First-principles data

According to HSE06, a nearest-neighbor Hᵢ–Mg_Hf pair in ordered Hf₀.₅Zr₀.₅O₂ (space group Pc, no. 7) (net spin 1 μB at charge 0 and 0 μB at charge -1, in a metastable form at charge 0) (remark: one charge is never the lowest (negative U); the host also self-traps holes; from an extrapolated curve; such barriers missed their lab check, and real ones can be far lower) has a classical capture barrier from the configuration-coordinate curves (hole capture at charge -1) of 0.09 eV and a Marcus capture barrier (hole capture at charge -1) of 0.12 eV. According to r²SCAN ΔSCF on r²SCAN+rVV10 geometries, a C atom (bonded to 2 C and 2 Co) of intact adsorbed dicobalt hexacarbonyl tert-butylacetylene on bare cubic TaN(100), distorted (coverage 0.65 per nm²) (remark: its lab check passed, but had no case like this; the thin slab distorts; the surface is metastable, as it has a lower form; a lower magnetic state wasn't used; partly dissociated, with a bond stretched by over 18%; the slab is probably too thin, so it may be 0.4 eV off) has a core-level C 1s binding energy (from the Fermi level, calibrated to one measured line) of 283.71 eV. At the DD-PBE0 on HSE06 geometries level, Au on Si's site next to interstitial Cr in diamond cubic Si (space group Fd-3m) (charge 0, spin 3/2, about C3v symmetry, nucleus: Si with 4 Si at 2.32 to 2.35 Å, 4.83 Å from the atom with the most spin, mean of 3 alike) (remark: may be spin-contaminated; sensitive to the k-mesh) shows a net spin on the atom (in its Voronoi cell) of 0.011 electrons. At the optB88-vdW//rev-vdW-DF2 level, CF adsorbed on Ru(0001) precovered with 5.9 I per nm² (1.02 nm² cell) (remark: the same calculation in rev-vdW-DF2 missed its lab check on clean surfaces) shows a formation energy (against CH4(g), HF(g) and H2(g)) of 1.49 eV and a change in adsorption energy from the clean surface (positive if weaker) of 0.43 eV. According to transition-state theory on PBEsol, a single Ru adatom on two layers of pseudomorphic Co on Rh(111) (remark: not checked against measurements; a lower route may have been missed; it's partly embedded in the top layer; functionals disagree on its spin; the added element's arrangement is assumed) has a rate per path of hopping in the easiest direction (25 °C) of 1100 s⁻¹, a rate per path of hopping in the easiest direction (100 °C) of 93000 s⁻¹, a rate per path of hopping in the easiest direction (250 °C) of 1.4e+07 s⁻¹ and a rate per path of hopping in the easiest direction (400 °C) of 2.3e+08 s⁻¹. At the rev-vdW-DF2 level, an ordered monolayer of the phosphonic acid C18H39O3P (R-PO(OH)2 → RPO3H* + H*, R = octadecyl, H* on a surface anion) on adsorbate-free rutile-type TiO₂(110) (remark: this kind of calculation missed its lab check; sensitive to the slab's thickness; at one density or more, not every molecule is bonded to the surface; at one density or more, protons moved, so the layer isn't quite the equation's product) shows a packing density with the lowest energy per molecule (out of 2.61, 3.49 and 5.23) of 2.61 molecules/nm². At the r2SCAN level, an O atom (bonded to 1 In and 3 Zn; 3.91 Å from the defect) at an O vacancy (charge 0; the missing O was bonded to 3 In and 1 Zn; nearest metals Zn at 1.6 Å, In at 2.1 Å, In at 2.3 Å, In at 2.8 Å and In at 2.9 Å) in amorphous In-Ga-Zn oxide (In:Ga:Zn = 5:1:6) (remark: not checked against measurements; a learned potential made the glass; with the core hole its sign may differ) shows an initial-state O 1s binding-energy shift (relative to its element's mean in the defect-free film) of -0.32 eV and an initial-state O 1s binding-energy shift (relative to the same atom without the defect) of -0.17 eV. According to DD-r²SCAN, a nearest-neighbor V_O–La_Hf pair in zircon-type HfSiO₄ (in its lowest form at each charge) (remark: not checked against measurements) has a relaxation volume (charge +1, Fermi level at the valence band top) of 13.6 Å³, a relaxation volume (charge +1, Fermi level at the conduction band bottom) of 17.5 Å³, a slope of the formation energy with tensile biaxial strain in the (001) plane (charge +1, Fermi level at the valence band top) of -208 meV/%, a slope of the formation energy with tensile strain under uniaxial stress along [100] (charge +1, Fermi level at the valence band top, minimum over orientations) of -108 meV/% and a slope of the formation energy with tensile strain under uniaxial stress along [100] (charge +1, Fermi level at the valence band top, maximum over orientations) of -90 meV/%. According to r²SCAN ΔSCF on r²SCAN+rVV10 geometries, an N atom (bonded to 2 C and Zr, and to Si of the surface; one of 3 alike) of intact adsorbed ZrCp(NMe2)3 on clean β-Si₃N₄(0001) surface (coverage 0.67 per nm²) (remark: not checked against measurements; the surface is metastable, as it has a lower form; partly dissociated, with a bond stretched by over 18%) has a core-level N 1s binding-energy shift (relative to N bonded to 2 C and Zr in gaseous ZrCp(NMe2)3, a mean over 3 such atoms) of 1.83 eV, an initial-state part of the N 1s shift (relative to N bonded to 2 C and Zr in gaseous ZrCp(NMe2)3, a mean over 3 such atoms) of 2.71 eV and a final-state (screening) part of the N 1s shift (relative to N bonded to 2 C and Zr in gaseous ZrCp(NMe2)3, a mean over 3 such atoms) of -0.88 eV. According to HISS, an O vacancy close to the o-Hf₀.₅Zr₀.₅O₂(100)/a-Al₂O₃ heterointerface (2.9 Å into the amorphous Al2O3 from interface 2, at a site bonded to 3 Al) (remark: one site in one model; a metastable level in HSE06; the glass itself may hold the carrier; a lower structure may be missing; the same calculation in HSE06 missed its lab check) has a transition level above valence band of orthorhombic Hf0.5Zr0.5O2 (+2/+1) of 6.38 eV. At the transition-state theory on r²SCAN+rVV10 level, the reaction SiH3* → SiH2* + H* (decomposition of an adsorbed fragment; the group's H moves to a surface Al atom that is three or more bonds from its site, and its Si atom bonds to a surface N atom that is two bonds from its site) at two bonded surface atoms (Al-H and N-SiH3) on otherwise clean AlN(101̄0) (1.23 nm² cell) (remark: this method missed its lab check on barriers) shows a log10 of the rate constant of crossing the barrier in s⁻¹ (1100 °C) of 8.1, a log10 of the rate constant of crossing the barrier in s⁻¹ (1350 °C) of 8.8 and a log10 of the rate constant of crossing the barrier in s⁻¹ (1600 °C) of 9.4. At the r²SCAN molecular dynamics level, a primary Si recoil in SiO₂ (α-quartz structure, bonded to 4 O, 180-atom cell at 0 K, kicked about 3° off [0001], 42° from pointing at a bonded neighbour, on a line that passes 0.9 Å from the O atom 4.3 Å ahead, one trajectory after a recoil of 46.9 eV) shows a potential energy over the perfect crystal's (at 36.71 fs) of 32.83 eV, a potential energy over the perfect crystal's (at 55.16 fs) of 31.61 eV, a potential energy over the perfect crystal's (at 82.89 fs) of 34.92 eV, a potential energy over the perfect crystal's (at 124.14 fs) of 33.10 eV, a potential energy over the perfect crystal's (at 184.8 fs) of 31.13 eV and a potential energy over the perfect crystal's (at 275.71 fs) of 26.93 eV. According to HSE06 on r²SCAN geometries, a single interstitial La atom in a-MgAl₂O₄ (mean over cells' lowest sites) (remark: not checked against measurements; a learned potential made the glass; charge or spin leaves the guest in some cells; a charge between them is left out, as it didn't stay on the guest) has a transition level above valence band (+3/+1) of 4.19 eV. According to rev-vdW-DF2, the splitting of H₂* into 2 H* on CoAl(110) terminated by both Al and Co, with CH₃ precoverage of 7.7 per nm² (0.91 nm² cell) (remark: this method missed its lab check on clean surfaces' barriers; it may split as it lands) has an activation barrier from the adsorbed reactant of 1.19 eV. At the ωB97X-D3(BJ) level, the gas-phase reaction between Ta(CH₃)₃Cl₂ and atomic Br yielding Ta(CH₂)(CH₃)₂Cl₂ and HBr by abstraction shows a Hirshfeld charge on the Ta in the first product of 0.65 e, a Br-H distance (new bond in the second product) of 1.42 Å, a Br-H Mayer bond order (new bond in the second product) of 0.99 and a Hirshfeld charge on the Br in the second product of -0.10 e. According to r2SCAN, the arsenic dangling bond backed by two gallium atoms in the vicinity of the interface of Al₂O₃ with arsenic-terminated GaAs(001) (0.7 Å into the GaAs from interface 1, the upper As-terminated (001) face of GaAs against Al2O3, total charge 0, reaction: among the atoms of As-H + H2O, a step that breaks As-H and O-H and forms As-As, Al-O and H-H) (remark: one path at one site in one model; a more direct path may be much lower; not checked against measurements) has a forward barrier of 0.34 eV and a reverse barrier of 1.00 eV. According to r2SCAN, B on Ge's site next to Si on Ge's site in diamond-cubic Ge (space group Fd-3m) (at the measured lattice, charge -1, C3v symmetry, local vibrational mode: the 2nd highest of 4, 2-fold degenerate) has a harmonic wavenumber of 522 cm-1, a harmonic wavenumber (64-site cell, one k-point) of 537 cm-1 and a harmonic wavenumber (¹⁰B in place of ¹¹B at the defect's B) of 546 cm-1. According to r2SCAN, Te on Sb's site in zinc-blende GaSb (space group F-43m) (charge +1, atom: Sb with 4 Ga at 2.64 to 2.67 Å, 4.3 Å from the defect) has a Bader charge of Sb (ground state) of -0.31 e and a change in the Bader charge of Sb (from the perfect crystal) of 0.00 e. According to RPBE//rev-vdW-DF2, the reaction Ir(CH2CHCH2)* → Ir(CH2CCH2)* + H* on Ir(111) precovered with 5.8 N per nm² (1.03 nm² cell) (remark: the barrier may be too low, as DFT didn't follow the whole path; DFT didn't follow the whole path) has an activation barrier from the adsorbed reactant of 1.38 eV and a reverse activation barrier from the separately adsorbed products of 0.41 eV. According to HSE06, a nearest-neighbor Ta_Hf–Si_Hf pair in baddeleyite-type HfO₂ (in its lowest form at each charge) (remark: the supercell may bias an open shell's anisotropy; not checked against measurements) has a slope of the formation energy with tensile biaxial strain in the (001) plane (charge 0) of 99 meV/% and a slope of the formation energy with tensile strain under uniaxial stress along [100] (charge 0) of -18 meV/%. At the PBEsol on HSE06 geometries level, a nearest-neighbor Zn_Ga–Li_Zn pair in monoclinic InGaZnO₄ (space group P2/m, no. 10) (Ga and Zn ordered in rows, charge -1, spin 1/2, about C1 symmetry, nucleus: Ga with 4 O at 1.83 to 1.88 Å, 2.65 Å from the atom with the most spin) (remark: the isotropic part lacks core polarization) shows an isotropic ⁶⁹Ga hyperfine coupling a of -29.1 MHz and an axial ⁶⁹Ga hyperfine coupling b (A∥ = a + 2b) of 0.28 MHz. At the r2SCAN level, an In atom (bonded to 6 O; 3.27 Å from the defect) at interstitial H (charge -1; as H on metal; nearest metals Zn at 1.6 Å, Ga at 1.8 Å, In at 2.8 Å, In at 3.1 Å and In at 3.3 Å) in amorphous In-Ga-Zn oxide (In:Ga:Zn = 2:1:2) (remark: not checked against measurements; a learned potential made the glass; usually not the lowest form at this charge; without the cell's charged background, about 0.2 eV higher per unit of positive charge; with the core hole its sign may differ) shows an initial-state In 1s binding-energy shift (relative to its element's mean in the defect-free film) of 0.38 eV and an initial-state In 1s binding-energy shift (relative to the same atom without the defect) of 0.03 eV. According to r²SCAN + T-matrix and Boltzmann transport, the B_O defect in bromellite (BeO) (charge -3, no free-carrier scattering, averaged over directions) (remark: this method missed its lab check on dopants that give free carriers; the defect's scattering is probably a little low) has a threshold defect concentration (lowering the lattice thermal conductivity at 300 K by 10%) of 4.4e+18 cm⁻³ and a threshold defect concentration (lowering the lattice thermal conductivity at 300 K by 50%) of 5.3e+19 cm⁻³. At the transition-state theory with Eckart tunneling on CCSD(T)//ωB97X-D3(BJ) level, the insertion channel of the gas-phase GeH₂ + SiH₃N(CH₃)₂ reaction leading to CH₃N(CH₃)SiH₂GeH₃ (remark: the same calculation in ωB97M-V missed its lab check on rates; part of the path wasn't followed, so the barrier may be higher; overstated, as the saddle lies below the reactants; may be far slower at low pressure; its basis overbinds saddles with such heavy atoms, so the barrier is probably too low) shows a log10 of the rate constant in cm³ molecule⁻¹ s⁻¹ (100 °C, high-pressure limit) of -9.4, a log10 of the rate constant in cm³ molecule⁻¹ s⁻¹ (200 °C, high-pressure limit) of -9.5, a log10 of the rate constant in cm³ molecule⁻¹ s⁻¹ (300 °C, high-pressure limit) of -10.0 and a log10 of the rate constant in cm³ molecule⁻¹ s⁻¹ (400 °C, high-pressure limit) of -10.5. According to rev-vdW-DF2, AlCl₃ on the Al/Sc-terminated (111) surface of Al₃Sc at an initial Cl coverage of 8.6 atoms nm⁻² (1.16 nm² cell) (remark: an adsorbed state may be short-lived) has a Al-Cl bond length within the adsorbate of 2.08 Å. According to LAK on r²SCAN geometries, crystalline InGaZnO₄ (R3m) at a substitutional V doping level of 1.4×10²¹/cm³ (Ga-site fraction 11.1%) (crystal with Ga and Zn in separate layers, periodic array of neutral dopants, at the undoped r2SCAN lattice, site symmetry m, no spin-orbit coupling) (remark: not checked against measurements; another form is close in energy, and other methods may prefer it) has a mean energy of the lowest minority-spin V d level in the conduction band (above the valence band edge) of 4.60 eV, a bottom of the lowest minority-spin V d level in the conduction band (above the valence band edge) of 4.41 eV, a top of the lowest minority-spin V d level in the conduction band (above the valence band edge) of 4.66 eV, a filling of the lowest minority-spin V d level in the conduction band of 0.0 % and a share on V of the lowest minority-spin V d level in the conduction band of 70 %. At the r²SCAN+rVV10 level, the •Ga≡N3 defect near the interface of SiO₂ on polar-face Al₀.₂₅Ga₀.₇₅N (0.6 Å into the Al0.25Ga0.75N from interface 1, the metal face, (0001), of Al0.25Ga0.75N against SiO2, total charge 0, reaction: among the atoms of Ga-H + H′2, a step that breaks Ga-H and H-H and forms Ga-O and H-H) (remark: one path at one site in one model; a more direct path may be much lower; the H2 is bound to the site; not checked against measurements) shows a forward barrier of 0.60 eV. According to G0W0@ωB97X-D3(BJ)//ωB97X-D3(BJ), gaseous TeCl(OiPr) (name: chloro(isopropoxo)tellurium) (remark: not checked against measurements) has a binding energy of occupied level 14 (counted from the highest, with levels of like energy grouped) of 20.2 eV, a binding energy of occupied level 15 (counted from the highest, with levels of like energy grouped) of 22.7 eV, a binding energy of occupied level 16 (counted from the highest, with levels of like energy grouped) of 24.8 eV, a binding energy of occupied level 17 (counted from the highest, with levels of like energy grouped) of 25.1 eV and a binding energy of occupied level 18 (counted from the highest, with levels of like energy grouped) of 30.9 eV. At the transition-state theory on PBEsol level, a single Au adatom at a densely packed step edge of Ta(110) (remark: the same calculation in r2SCAN+rVV10 missed its lab check on barriers; a lower route may have been missed) shows a rate per path of descending the step by a hop (25 °C) of 33000 s⁻¹, a rate per path of descending the step by a hop (100 °C) of 1e+06 s⁻¹, a rate per path of descending the step by a hop (250 °C) of 5.1e+07 s⁻¹ and a rate per path of descending the step by a hop (400 °C) of 4.5e+08 s⁻¹. According to LAK on r²SCAN geometries, an In atom (bonded to 5 O; 3.86 Å from the defect) at an O vacancy holding one H (charge +1; as H on metal; the missing O was bonded to 2 In, 1 Ga and 1 Zn; nearest metals In at 2.0 Å, In at 2.1 Å, Ga at 2.7 Å, Zn at 2.9 Å and Zn at 3.0 Å) in amorphous InGaZnO_x (In/Ga/Zn molar ratio 3/2/1) (remark: such values missed their lab check, which had only other elements; a learned potential made the glass) has a quadrupole coupling C_Q of ¹¹⁵In of 217 MHz. According to PBEsol, S substituting for Ni at the coincidence interface of Si-terminated NiSi2(111) with N-terminated TiN(111) (one solute atom per 0.88 nm², matched at 7:12 surface cells, rotated by 10.9°, TiN strained by -2.8% and -2.8%) (remark: the same calculation in r2SCAN missed its lab check; an idealized interface, with no sites tried inside the TiN; the fracture surfaces are metastable; the conductor would break within itself first) has a Rice-Wang change in the work of separation per solute atom (negative if embrittling) (solute on the NiSi2 fracture surface) of -2.15 eV. At the HSE06 level, a substitutional H on an O site in amorphous indium tin oxide (In/Sn = 1/1) (mean over sites) (remark: a learned potential made the glass; not checked against measurements) shows a lowest single-hop barrier (charge +1, from H on metal to a hydroxyl) of 0.83 eV.